Calculated properties

* tetragonal moly disilicide (space group I4/mmm), interstitial Al (Al_i) diffusion: optB86b-vdW on r2SCAN geometries (remark: not checked against measurements; may not be converged with the cell's size) solution energy at the highest saddle point, relative to bulk Al 5.70 eV
* bare RuAl(110) surface, C atom (bonded to 3 H and N) of intact adsorbed MeNH2, areal coverage of 1.00 per square nanometer: r2SCAN+rVV10 interatomic distance between bonded C and H atoms 1.09 Å, interatomic distance between bonded C and N atoms 1.48 Å, height relative to the topmost heavy atom of the surface before adsorption 3.2 Å
* (2×1) reconstruction of clean Si(001), band of the scissor of SiH2 bonded to Ge and Si (mixed with the scissor of SiH2 bonded to Si; one mode per cell) at the reacting site after the step Si2H6(g) → Si2H5* + H* (at the two atoms of one dimer (bare Si and bare Ge)), A_cell = 2.4 nm²: r2SCAN+rVV10 (remark: the product may have lower forms) band position (harmonic approximation) 913 cm^-1, harmonic wavenumber ν̃ of the deuterated analogue (D instead of H) 664 cm^-1
* gaseous (dimethylamino)silane (SiH3(NMe2)), C atom (bonded to 3 H and N; one of 2 alike), isolated molecule: r2SCAN+rVV10 shortest C-H bond distance 1.09 Å, largest bond length d(C–H) 1.10 Å, interatomic distance between bonded C and N atoms 1.45 Å
* amorphous In-Ga-Zn oxide (In:Ga:Zn = 10:1:1), In atom (neighbours O at 2.04, 2.08, 2.23, 2.23, 2.27 and 2.52 Å; nearest metal In at 3.11 Å), defect-free, quenched sample 3: HSE06 ΔSCF on r2SCAN geometries (remark: not checked against measurements; a learned potential made the glass) indium 3d core-level binding energy minus its mean value in the film without defects -0.15 eV
* a-ZrO2/a-Al2O3 interface with a nearby oxygen vacancy, 3.1 Å from interface 2 in a-Al2O3, coordinated by 3 Al, E_F at the a-ZrO2 VBM, chemical potential referenced to O2 molecules: DFT (r2SCAN) (remark: one site in one model; not checked against measurements) formation energy of the +1 charge state 3.30 eV, formation energy of the 0 charge state 6.42 eV
* fourth transition state in the aqueous cleavage of the Si-O bond of SiF3-OSO2OH (a cluster model of SiO2 in sulfuric acid) by water (helped by H3PO4), 3 further explicit waters, etchant at 1 mol/L, associative path; at this point: Si-O breaks: B3LYP-D4/C-PCM distance between the central Si and the leaving O 2.920 Å, imaginary frequency magnitude 48 cm^-1
* gaseous NiPr, name: isopropylnitrene: binary-encounter-Bethe (BEB) theory on Hartree-Fock orbitals with an ωB97M-V threshold (remark: not checked against measurements) total ionisation cross section σ_ion for 12 eV electrons 0.186 Å², total ionisation cross section σ_ion for 15 eV electrons 0.734 Å², total ionisation cross section σ_ion for 20 eV electrons 2.66 Å², total ionisation cross section σ_ion for 30 eV electrons 5.80 Å², total ionisation cross section σ_ion for 50 eV electrons 8.64 Å², total ionisation cross section σ_ion for 70 eV electrons 9.36 Å²
* TiCl4 on the clean wurtzite ZnO(10-10) surface, coverage 0.75 per nm², reacted: split into TiCl3 (on O and Zn) and Cl (on Zn), 1 Ti-Cl bond opened: r2SCAN+rVV10 (remark: not checked against measurements; other products may be lower) reactive adsorption energy E_ads vs. gas-phase adsorbate (more negative = stronger binding) -3.44 eV
* amorphous Ga-Zn-O with Ga:Zn = 1:5, O atom (bonded to 1 Ga and 3 Zn; 3.56 Å from the defect) at interstitial H (charge -1; as H on metal; nearest metals Zn at 1.6 Å, Zn at 2.7 Å, Zn at 2.8 Å, Zn at 3.0 Å and Zn at 3.2 Å): DFT (r2SCAN) (remark: such values missed their lab check; a learned potential made the glass; usually not the lowest form at this charge; includes a lasting rearrangement of the glass) electric quadrupole coupling constant C_Q of the O-17 nucleus -2.55 MHz, EFG tensor asymmetry 0.83
* ScAl7N8 (space group Cm), In on Al's site, an ordered alloy, on the 2a site with 4 N neighbours at a mean 1.91 Å: DFT (r2SCAN) no. of unpaired electrons for defect charge 0 0.0, no. of unpaired electrons for defect charge -1 1, no. of unpaired electrons for defect charge -2 0.0, local magnetic moment on the In atom in charge state -1, within its PAW sphere 0.15 Bohr magnetons
* gaseous Al(nPr)Cl, name: chloro(propyl)aluminium: ωB97M-V//ωB97X-D3(BJ) Al 3s character of the excess-electron orbital in the relaxed anion 36 %, Al 3p character of the excess-electron orbital in the relaxed anion 33 %, C 2p character of the excess-electron orbital in the relaxed anion 14 %, Cl 3p character of the excess-electron orbital in the relaxed anion 6 %, added-electron orbital character not attributable to occupied free-atom shells (geometry-optimized anion) 6 %, excess-electron orbital RMS radius (optimised anion) 2.1 Å
* a Si dangling bond (backed by three Si) with added F near the interface of SiO2 on Si(001) (model 3), 0.9 Å into the Si from interface 2: DFT (r2SCAN) (remark: one site in one model; shallow levels aren't counted; a lower structure may be missing) thermodynamically stable charge state across the entire band gap of Si 0.00 e
* gaseous As(OH)2, name: dihydroxoarsenic: binary-encounter-Bethe (BEB) theory on Hartree-Fock orbitals with an ωB97M-V threshold (remark: not checked against measurements) total ionisation cross section σ_ion for 50 eV electrons 6.40 Å², total ionisation cross section σ_ion for 70 eV electrons 6.90 Å², total ionisation cross section σ_ion for 100 eV electrons 6.85 Å², total ionisation cross section σ_ion for 200 eV electrons 5.61 Å², total ionisation cross section σ_ion for 500 eV electrons 3.38 Å², total ionisation cross section σ_ion for 1000 eV electrons 2.07 Å²
* the gas-phase dissociative electron attachment e⁻ + GaMe2(OMe) → GaMe(OMe)⁻ + CH3: B2GP-PLYP-D3(BJ)//ωB97X-D3(BJ) (remark: not checked against measurements) 0 K thermochemical threshold energy 1.74 eV
* amorphous Al2O3 with 7.2×10¹⁴ OH/cm², Mo(CO)6 adsorbed on a full inhibitor layer of (dimethylamino)trimethylsilane (bound by SiMe3(NMe2) + H* → SiC3H9* + C2H7N; 2.7 per nm²), slab cell with a surface area of 1.11 nm²: ωB97M-V//r2SCAN+rVV10 (remark: not checked against measurements; one patch of a glass that a learned potential made; the slab has a lower form) adsorption energy for molecular (undissociated) adsorption, negative if favorable -0.67 eV
* the aqueous cleavage of the Si-Si bond of Si(OH)3-SiH3 (a cluster model of silicon) by water (helped by NH3), 3 further explicit waters, etchant at 1 mol/L, associative path: PBE0-D3(BJ)/SMD//B3LYP-D4 (remark: this method missed its lab check) free energy of the pre-reaction complex with respect to the isolated reactants at 25 °C 5.3 kJ/mol, Gibbs free energy of the first transition state (Si-O bond formation) relative to the separated reactants at 25 °C 60.1 kJ/mol, Gibbs energy change from the separated reactants to the first intermediate (adduct) at 25 °C 45.4 kJ/mol, Gibbs free energy of TS2 (Si–Si bond cleavage) relative to the separated reactants at 25 °C 51.5 kJ/mol, relative Gibbs energy ΔG of INT2 (bond cleaved, incoming group bound to the central atom, 25 °C, separated reactants as zero) 18.4 kJ/mol, G(TS3, H transfer) − G(isolated reactants) at 25 °C 20.6 kJ/mol
* 4H-SiC (space group P63mc), As on Si's site next to a vacancy of C, on the hexagonal site of C and the hexagonal site of Si, net spin 0 μB at charge +1 and 1 μB at charge 0: HISS (remark: such values missed their lab check) vertical PL energy, conduction band electron captured by the defect at q = +1 0.67 eV, E_abs for electron photoemission to the conduction band from q = 0 (vertical) 1.92 eV, photon energy of vertical emission on hole capture at charge 0, if radiative 1.76 eV, vertical absorption energy for exciting a valence band electron to the defect at charge +1 3.01 eV
* uncovered (0001) face of cobalt, surface Co atom (bonded to 9 Co, and to Si of the adsorbate; level with the adsorbate-free surface's top heavy atom; one of 3 alike) beside reacted SiMe3Cl (split into C2H6Si (on Co), CH3 (on Co) and Cl (on Co)), areal coverage of 1.19 per square nanometer: PBEsol ΔSCF on r2SCAN+rVV10 geometries (remark: its lab check passed, but had no case like this; other products may be lower; about the mean of a spin-split line) Co 2p3/2 CLS relative to the substrate component -0.08 eV
* bare MgO(100) surface, Si atom (in H9NSi3; bonded to 4 H and N, and to O of the surface) of reacted trisilylamine (rearranged), areal coverage of 0.71 per square nanometer: PBEsol ΔSCF on r2SCAN+rVV10 geometries (remark: its lab check passed, but had no case like this; other products may be lower) Si 2p3/2 binding energy (referenced to the vacuum level of the adsorbate-free surface, calibrated to one measured line) 104.46 eV
* reduced-density amorphous InGaZnO4 (ρ = 5.53 g cm⁻³), O atom (bonded to 2 Ga and 1 Zn; 3.86 Å from the defect) at interstitial H (charge -1; as a hydroxyl; nearest metals Zn at 2.6 Å, In at 2.8 Å, Ga at 2.9 Å, Ga at 2.9 Å and In at 3.1 Å): DFT (r2SCAN) (remark: such values missed their lab check; a learned potential made the glass; it may ionize in a larger cell; metals trap two of the electrons, and in HSE06 such forms are almost never as stable as charge +1; the sign means little, as η is near 1) electric quadrupole coupling constant C_Q of the O-17 nucleus -5.54 MHz, EFG tensor asymmetry 0.94
* gaseous SeMe(vinyl), name: methyl(vinyl)selenium: r2SCAN-D4//ωB97X-D3(BJ) (remark: not checked against measurements) vertical IP 8.03 eV, adiabatic ionization energy 7.89 eV
* perovskite compound GdScO3, pseudomorphic (001) layer, biaxial strain ε_∥ = +3%, Cc: HSE06 on r2SCAN+rVV10 geometries (remark: not checked against measurements; 4f levels left out) calculated energy band gap 5.9 eV
* formation of NH3 and Si(OH)3(ONH2) from NH2OH and Si(OH)3(NH2) in aqueous solution, undissociated species, c = 1 mol/L, pure H2O as implicit solvent only: DLPNO-CCSD(T)/CBS//B3LYP-D4 plus ωB97M-V/SMD solvation (remark: checked against only a few measurements) free energy of reaction ΔG_r (T = 25 °C) -32.0 kJ/mol
* bond-scission step CH3C(O)2CHC(CH3)O(a) → acac(a) + O(a) on the Ru(10-11) slab, acac: acetylacetonate: RPBE//rev-vdW-DF2 (remark: not checked against measurements) ΔE of reaction with adsorbates at infinite separation -0.90 eV
* tetragonal tetraberyllium boride (space group P4/nmm), relaxed using the r2SCAN functional: PBEsol + Boltzmann transport with a constant mean free path (remark: the same calculation in r2SCAN missed its lab check; so anisotropic that a polycrystal's value can lie far from the mean) ordinary R_H at 295 K (H ∥ a, low-field limit, negative if electron-like) 1.34 ×10⁻¹⁰ m³/C, 295 K low-field ordinary Hall coefficient (B along c, electrons negative, holes positive) -0.574 ×10⁻¹⁰ m³/C, directionally averaged low-field Hall coefficient R_0 at T = 295 K 0.703 ×10⁻¹⁰ m³/C
* In-Ga-Zn oxide (amorphous, 3:1:2 metal atomic ratio), O vacancy holding one H (charge 0; as H on metal; the missing O was bonded to 3 In and 1 Ga; nearest metals Zn at 1.7 Å, Ga at 1.8 Å, In at 2.5 Å, Zn at 2.9 Å and Zn at 3.5 Å): DFT (r2SCAN) (remark: not checked against measurements; a learned potential made the glass; this form is never the stable one in HSE06) rms EPR linewidth ΔB_rms (whole pattern, In, Ga and H hyperfine structure) 64.5 mT, overall ESR hyperfine broadening from In, Ga and H nuclei (standard deviation σ, single dominant nucleus excluded) 19.6 mT, effective fraction of the ~170-atom cell over which the spin is delocalised (participation ratio) 0.048
* the gas-phase dissociation MgI(OH) → Mg(OH) + I: CCSD(T)//ωB97X-D3(BJ) (remark: not checked against measurements) bond dissociation energy at 0 K 3.42 eV
* cubic trinickel silicide (space group Pm-3m), interstitial C atom: DFT (r2SCAN) ΔV_rel, 216-site supercell 10.0 Å³, separation between the defect atom and its nearest Ni neighbour 1.80 Å, Bader charge of the C defect atom -0.83 e
* amorphous TaC with one Ta atom replaced by Mg, averaged over sites: DFT (r2SCAN) (remark: not checked against measurements; a learned potential made the glass; other atoms move most in some hops; some hops don't start from their lowest state; only 2 sites gave a value; sites were chosen for an easy hop of the host's atom) migration energy for exchange with a neighbouring Ta vacancy 0.82 eV, vacancy-mechanism activation energy referenced to Ta self-diffusion, ΔE_m − E_b with E_b positive for attraction -0.76 eV
* HfF4(s) (space group C2/c), etch reaction HfF4(s) + Hacac(g) → HfF3(acac)(g) + HF(g): RPBE//r2SCAN+rVV10 (remark: only r2SCAN+rVV10 has a lab check's verdict) energy change of the overall reaction per etched atom 0.53 eV
* tetragonal tungsten silicide (space group I4/mmm), freestanding [110]-oriented nanowire, 1.26 nm in diameter,, wire stoichiometry W14Si28, 42 atoms in the 1D unit cell: PBEsol on rescaled r2SCAN geometries (remark: functionals differ widely on its moments; its moments gain little, and may vanish with more k-points) largest atomic moment, m_max 0.00 Bohr magnetons